compound & system & theory & remark & mean QTAIM charge q(Al) of 2 atoms 1.8 Å from the centre of the defect [e] & mean QTAIM charge q(Al) of 2 atoms 2.0 Å from the centre of the defect [e] & mean QTAIM charge q(O) of 2 atoms 2.5 Å from the centre of the defect [e] & mean QTAIM charge q(O) of 2 atoms 2.6 Å from the centre of the defect [e] & mean QTAIM charge q(O) of 4 atoms 2.7 Å from the centre of the defect [e] & mean QTAIM charge q(O) of 4 atoms 2.9 Å from the centre of the defect [e] \\
\hline
sapphire (aluminum oxide) & O monovacancy, in the q = 0 charge state & r2SCAN & the vacancy's electrons may be shared out unevenly & 1.83 & 2.44 & -1.70 & -1.70 & -1.68 & -1.68 \\